Calculated properties

Within HSE06 ΔSCF on r2SCAN+rVV10 geometries, a Pt atom (in a molecule with no bond to the surface; bonded to 8 C) of intact adsorbed Pt(MeCp)Me3 on hydroxylated α-Al2O3 (0001) facet with bridge-bonded OH at a surface concentration of 15.3/nm² (coverage 0.73 per nm²) (remark: not checked against measurements; less sure for a transition metal in a compound) is found to have a core-level Pt 4f7/2 binding-energy shift (relative to Pt bonded to 8 C in gaseous Pt(MeCp)Me3) of -0.73 eV.